Calculated properties

According to RPBE, grain-boundary diffusion of S in the fcc Cu Σ5 (001) twist boundary (remark: the same calculation in r2SCAN missed its lab check) has a segregation energy referenced to the solute's lowest-energy site in bulk Cu (negative values favor segregation) of -0.57 eV.